DFT results

We ran harmonic transition-state theory on optB88-vdW//rev-vdW-DF2 on the reaction MoCp(CO)2(NO)* → MoCp(CO)2* + NO* on Mo(110) precovered with 4.6 NH per nm² (1.75 nm² surface supercell) (remark: the same calculation in rev-vdW-DF2 missed its lab check on clean surfaces' barriers; the saddle has no imaginary mode on a rigid slab; a lower path, on which other bonds change too, may exist; may be too fast, as any rise to the separated fragments isn't counted) and found that its log₁₀ of the reaction probability per gas-surface collision at 300 °C, without blocking by the layer is 0.0.
When HCOOH(ads) → COOH(ads) + H(ads) on Ru(0001) with 2.9 nm⁻² of preadsorbed trimethylenemethane (1.02 nm² cell, tmm: trimethylenemethane) is calculated with harmonic transition-state theory on rev-vdW-DF2 (remark: this method missed its lab check on clean surfaces' barriers; the barrier may be far too high, as the top wasn't joined to the reactant; any barrier to entering the layer is left out; no saddle, as the path falls straight to the products), the log₁₀ of the reaction probability per gas-surface collision at 300 °C, without blocking by the layer is -4.3.